Compound & Symmetry & System & Functional & Remark & Result \\
\hline
clean Si(100)-p(2×2) with buckled dimers & - & band of the rock of CH3 bonded to N (the 3rd highest in wavenumber of 3 such; 2 modes per cell) at the reacting site after the step SiMe3(NMe2) → SiMe3* + NMe2*, cell area 1.2 nm² & PBEsol & the product may have lower forms & harmonic wavenumber (intensity-weighted mean) 1041 cm-1 \\
hydroxylated m-ZrO$_{2}$($\bar{1}$11) surface (4.5 bridging OH/nm²) & - & reaction Mo(NMe2)4 → Mo(NMe2)3* + NMe2* (with further changes of bonds; Mo(NMe2)4 = tetrakis(dimethylamido)molybdenum), surface cell area 1.33 nm², p = 10 Pa & transition-state theory on rev-vdW-DF2//r²SCAN+rVV10 & this method missed its lab check on sticking probabilities; a lower path may exist; includes a rearrangement of the surface; its electronic state is in doubt; with estimated vibrations & log10 of the rate constant of the reaction from the adsorbed state in s⁻¹ (250 °C) 2.6 \\
a single Cu adatom on Mo(110) with Ge in a quarter of its top layer & - & - & transition-state theory on PBEsol with r²SCAN+rVV10's prefactor & not checked against measurements; the added element's arrangement is assumed & rate per path of hopping in the easiest direction (25 °C) 13000 s⁻¹; rate per path of hopping in the easiest direction (100 °C) 540000 s⁻¹; rate per path of hopping in the easiest direction (250 °C) 3.9e+07 s⁻¹; rate per path of hopping in the easiest direction (400 °C) 4.2e+08 s⁻¹ \\
amorphous In-Ga-Zn-O (In:Ga:Zn = 2:1:1) & - & O atom (bonded to 1 In and 2 Zn; 3.00 Å from the defect) at interstitial H (charge -1; as a hydroxyl; nearest metals Ga at 2.3 Å, Ga at 2.4 Å, Zn at 2.6 Å, Zn at 2.6 Å and Zn at 2.6 Å) & LAK on r²SCAN geometries & such values missed their lab check; a learned potential made the glass; it may ionize in a larger cell; metals trap two of the electrons, and in HSE06 such forms are almost never as stable as charge +1 & quadrupole coupling C_Q of ¹⁷O 2.63 MHz \\
a-InGaZnO$_{4}$ obtained at a quenching rate of 3 K ps⁻¹ & - & Ga atom (bonded to 4 O; 3.90 Å from the defect) at interstitial H (charge -1; as a hydroxyl; nearest metals Ga at 2.5 Å, Zn at 2.5 Å, In at 2.6 Å, In at 2.6 Å and Zn at 3.3 Å) & HSE06 on r²SCAN geometries & such values missed their lab check; a learned potential made the glass; it may ionize in a larger cell; metals trap two of the electrons, and in HSE06 such forms are almost never as stable as charge +1 & quadrupole coupling C_Q of ⁷¹Ga 18.7 MHz \\
rutile-based superlattice of TiO$_{2}$ and SiO$_{2}$ layered parallel to the (110) plane & - & 2 and 1 cation planes in turn, stress-free, space group Cmmm, the ideal rutile cell's axes a ≤ b, single domain at 0 K and fixed strain & PBEsol & the same calculation in r2SCAN+rVV10 missed its lab check; functionals give different space groups; undoped rutile TiO2 comes out much too soft & lowest principal static permittivity 36.5; middle principal static permittivity 163; highest principal static permittivity 1400 \\
Mg$_{2}$Ga & P$\bar{6}$2c, hexagonal & after r2SCAN structural relaxation & r²SCAN + Boltzmann transport with a constant mean free path & not checked against measurements & transverse orbital magnetoresistance Δρ/ρ (averaged over three axes, with field times mean free path at 100 T nm) 5.7 %; transverse orbital magnetoresistance Δρ/ρ (averaged over three axes, with field times mean free path at 1000 T nm) 110 %; longitudinal orbital magnetoresistance Δρ/ρ (averaged over three axes, with field times mean free path at 100 T nm) 2.2 %; longitudinal orbital magnetoresistance Δρ/ρ (averaged over three axes, with field times mean free path at 1000 T nm) 28 % \\
clean Ru(0001) & - & reaction [C7H5O]* + HfCp(NMe2)3 → NMe2* + [C7H5O]Hf(C5H5)(NMe2)2* (HfCp(NMe2)3 = (cyclopentadienyl)tris(dimethylamido)hafnium) at a full inhibitor layer of benzaldehyde (bound by benzaldehyde → C7H5O* + ½ H2; 2.5 per nm²), less one molecule per cell,, 1.57 nm² supercell & optB88-vdW//r²SCAN+rVV10 & not checked against measurements & reaction energy (from the separated reactants to the adsorbed products) -1.34 eV \\
amorphous In-Ga-O with In:Ga = 1:1 & - & O atom (bonded to 2 In and 2 Ga; 3.11 Å from the defect) at an O vacancy holding two H (charge +2; as one H on metal and a hydroxyl; the missing O was bonded to 1 In and 2 Ga; nearest metals In at 2.0 Å, Ga at 2.2 Å, Ga at 2.2 Å, Ga at 3.2 Å and In at 3.3 Å) & HSE06 on r²SCAN geometries & such values missed their lab check; a learned potential made the glass; the structure isn't a minimum in HSE06 & quadrupole coupling C_Q of ¹⁷O 4.11 MHz \\
As-doped Si$_{3}$Ge (P-4m2, 1.5×10²¹ cm⁻³, 4.17% of Si sites substituted) & - & ordered alloy, periodic array of neutral dopants, site beside 2 Si and 2 Ge, at the undoped r2SCAN lattice, site symmetry mm2, no spin-orbit coupling & r2SCAN & the same calculation in HSE06 missed its lab check; another form is close in energy, and other methods may prefer it & optical effective mass along c (undoped host with as many electrons in rigid bands) 0.491 m_e; optical effective mass perpendicular to c (undoped host with as many electrons in rigid bands) 0.447 m_e \\
beta-Si$_{3}$N$_{4}$ & - & Si-site Sb, charge 0, spin 1/2, about Cs symmetry, nucleus: Sb with 4 N at 1.99 to 2.03 Å, part of the defect and with the most spin & PBEsol on HSE06 geometries & this charge is never the stable one & quadrupole coupling eQVzz/h of ¹²¹Sb -93.0 MHz; net spin on the atom (in its Voronoi cell) 0.303 electrons \\
single Ag adatom on hydroxylated α-Al2O3(0001), with 15.3 bridging OH per nm² & - & unreacted on the surface & PBEsol & the same calculation in r2SCAN+rVV10 missed its lab check & binding energy against the free atom (positive if bound) 0.45 eV \\
amorphous SiO$_{2}$ with 4.1×10¹⁴ OH/cm² & - & reaction O-[C4H12NSi]* + Ru(EtCp)2 → O-Ru(EtCp)* + [C4H12NSi]EtCp (Ru(EtCp)2 = bis(ethylcyclopentadienyl)ruthenium) at a full inhibitor layer of bis(dimethylamino)dimethylsilane (bound by SiMe2(NMe2)2 + H* → SiC4H12N* + C2H7N; 2.1 per nm²), less one molecule per cell,, surface cell area 1.45 nm², p = 10 Pa & transition-state theory on rev-vdW-DF2//r²SCAN+rVV10 & not checked against measurements; a higher saddle may lie on the way; an unconfirmed saddle; one patch of a glass that a learned potential made; the reference layer relaxed to a lower form; the slab has a lower form; with estimated vibrations & log10 of the net rate per site in s⁻¹, ignoring competing reactions (150 °C) -40.7; log10 of the net rate per site in s⁻¹, ignoring competing reactions (250 °C) -33.5; log10 of the net rate per site in s⁻¹, ignoring competing reactions (350 °C) -28.7 \\
adsorbed SiCl$_{2}$F$_{2}$ on Ni/Si-terminated NiSi(111) & - & - & optB88-vdW//rev-vdW-DF2 & the same calculation in rev-vdW-DF2 missed its lab check on binding energies & harmonic free energy of adsorption at 10 Pa (200 °C) 0.77 eV; harmonic free energy of adsorption at 10 Pa (300 °C) 1.00 eV; harmonic free energy of adsorption at 10 Pa (400 °C) 1.23 eV \\
V adatom on free-standing 1H-MoS$_{2}$ monolayer with a Mo monovacancy & - & TS for passing through the sheet & r²SCAN+rVV10 & - & distance from the sheet's mid-plane 1.89 Å; Bader charge of V 1.36 e; Hirshfeld moment of V 2.06 μB; net spin moment 1 μB; shortest V-S distance 2.20 Å; deformation energy of the sheet 0.64 eV \\
β-Ga$_{2}$O$_{3}$ & C2/m, monoclinic & Ga-site Cr, 4i lattice site bonded to 6 O, mean bond length 2.00 Å, formation energies referenced to the elements in their standard phases & rev-vdW-DF2 with HSE06 band edges & not checked against measurements & formation energy with Fermi level in mid gap -0.37 eV; most stable charge with Fermi level in mid gap 1 e \\
bare TiN(100) & - & benzenethiol adsorbed, 1.16 nm² cell & rev-vdW-DF2//r²SCAN+rVV10 & not checked against measurements & molecular adsorption energy (negative if bound) -1.03 eV \\
W(110)/amorphous Al$_{2}$O$_{3}$/W(110) stack & - & Al atom (bonded to 3 O at 1.81 to 2.02 Å and 1 W at 2.69 Å; 2.6 Å into the amorphous Al2O3 from the electrode's outer plane) in a stack & LAK ΔSCF on r²SCAN geometries & atoms' shifts narrowly missed their lab check; one small model of the interface; the stack has a lower, rebuilt form; the shift's zero is unsure by a few tenths of an eV; the frozen core made Al's shifts 12% off in test molecules & core-level Al 2p binding-energy shift (relative to the mean line 3 to 5.5 Å from the metal in the amorphous Al2O3) -1.66 eV \\
O$_{2}$ interstitial in amorphous Ga-Zn oxide with a cation ratio of Ga:Zn = 1:5 & - & at a site next to a void, relaxing in charge state 0 to triplet O$_{2}$ with one O–Zn bond of 2.40 Å and the other O not bonded to any metal & HSE06 (relaxed in HSE06) & a learned potential made the glass; not checked against measurements, and a related check on crystals missed; one site in one model & effective correlation energy U 0.40 eV \\
Si(OEt)4 adsorbed on bare monoclinic HfO2(-111) & - & non-dissociative adsorption, θ = 0.76 nm⁻² & HSE06-D3//r²SCAN+rVV10 & not checked against measurements & adsorption energy (negative if bound) -3.50 eV \\
4H-SiC & P63mc & Zn on Si's site, 4H polytype, charge -2, on the Si site with 4 C at 1.89 to 1.90 Å & r2SCAN & such values missed their lab check & initial-state C 1s binding-energy shift from the perfect crystal (mean over 4 atoms 2.0 Å from the defect's centre) -1.71 eV \\
gas-phase reaction NH3 → NH2 + H & - & - & a collision-limit estimate on CCSD(T)//PBE0-D3(BJ) with Lindemann falloff & not checked against measurements & log10 of an upper bound on the rate constant in s⁻¹ (300 °C, in 100 Pa of N2) -29.4 \\
fourth transition state in the aqueous cleavage of the Si-Ge bond of SiH2(GeH3)-GeH3 (a cluster model of SiGe) by HF2⁻ with NH4⁺ & - & 3 further explicit waters, etchant at 1 mol/L, its parts already together, associative path; at this point: H transfer & B3LYP-D4/C-PCM & - & Si-Ge distance (bond to the leaving group) 5.751 Å; magnitude of the imaginary frequency 498 cm-1 \\
H$_{3}$PO$_{4}$-induced aluminum–nitrogen bond cleavage in [Al(OH)$_{3}$–NH$_{2}$]⁻(aq) (a molecular model of AlN under basic conditions) & - & 1 M etchant, 3 more waters treated explicitly, bond from the metal to the incoming group forms first & ωB97M-V/C-PCM//B3LYP-D4 & this method missed its lab check; the change with temperature is unreliable; the metal has fewer neighbors than in many solids, so may react far more easily than its film; the metal may hold too few waters; ωB97M-V's barriers on metals are below measured ones & log10 of the Eyring rate per bond in s⁻¹ (80 °C, 1 mol/L of etchant) 11.4; log10 of the Eyring rate per bond in s⁻¹ (160 °C, 1 mol/L of etchant) 11.9 \\
the reaction Ta(CH3)Cl2* → Ta(CH3)Cl* + Cl* on Si-terminated TaSi2(10-12) & - & - & harmonic transition-state theory on optB88-vdW//rev-vdW-DF2 & the same calculation in rev-vdW-DF2 missed its lab check on barriers & log10 of the backward rate constant in s⁻¹ (300 °C, per site at unit coverages) 9.0 \\
gas-phase reaction GaEt3 + H2S → GaEt2(SH) + C2H6 & - & - & transition-state theory on PBE0-D3(BJ) & not checked against measurements; the barrier from the reactants' complex may be much higher & log10 of the rate per molecule in s⁻¹ under 100 Pa of the co-reactant (200 °C) -0.4; log10 of the rate per molecule in s⁻¹ under 100 Pa of the co-reactant (300 °C) 0.1; log10 of the rate per molecule in s⁻¹ under 100 Pa of the co-reactant (400 °C) 0.5 \\
wurtzite-structure AlN alloyed with La at 16.7% cation-site occupancy, La atoms filling entire columns along c & - & fully relaxed Al$_{40}$La$_{8}$N$_{48}$ supercell, single-domain & PBEsol & not checked against measurements & piezoelectric constant e33 1.02 C/m²; piezoelectric constant e31 -0.54 C/m²; piezoelectric constant e15 -0.57 C/m²; piezoelectric constant e31,f of a clamped film -0.82 C/m² \\
pair of neutral Y and Ta atoms in vacuum & - & energies in the center-of-mass system, collision at zero impact parameter, lowest state found & scalar-relativistic ωB97M-V & not checked against measurements & distance of closest approach (at 300 eV) 0.937 Å; distance of closest approach (at 1000 eV) 0.695 Å; distance of closest approach (at 3000 eV) 0.514 Å \\
an isolated pair of neutral Ca and Ru atoms & - & lowest electronic state found, positive if the Ru end is positive & scalar-relativistic r²SCAN & - & dipole moment (0.6 Å apart) -2.97 D; dipole moment (0.7 Å apart) -2.50 D; dipole moment (0.8 Å apart) -1.47 D; dipole moment (0.9 Å apart) 0.40 D; dipole moment (1 Å apart) 1.39 D; dipole moment (1.1 Å apart) 1.41 D \\
tetragonal (P42/nmc) Hf0.5Zr0.5O2 with Y on 6.25% of the cation sites and Ta on 6.25% of the cation sites & - & clamped to the polar phase's (001) plane at -2% biaxial strain, in its own lowest orientation, one quasi-random Hf14Zr14Y2Ta2O64 cell & PBEsol & not checked against measurements & shortest edge of the pseudocubic cell 4.943 Å; middle edge of the pseudocubic cell 5.142 Å; longest edge of the pseudocubic cell 5.186 Å \\
pair of neutral Ca and Bi atoms in vacuum & - & spin treatment: unrestricted, state: lowest found & scalar-relativistic r²SCAN & - & net number of unpaired spins (0.7 Å apart) 3; net number of unpaired spins (0.8 Å apart) 3; net number of unpaired spins (0.9 Å apart) 3; net number of unpaired spins (1 Å apart) 1; net number of unpaired spins (1.1 Å apart) 1; net number of unpaired spins (1.2 Å apart) 1 \\
hexafluoroacetylacetone (enol) adsorbed on bare AlN(10-10) & - & coverage 1.08 per nm², reacted: split into C5H2O2F5 (on Al and N) and F (on Al), 1 O-H and 1 C-F bonds opened and 1 O-H bond formed & ωB97M-V//r²SCAN+rVV10 & not checked against measurements; other products may be lower & reactive adsorption energy from the gas (negative if exothermic) -5.72 eV \\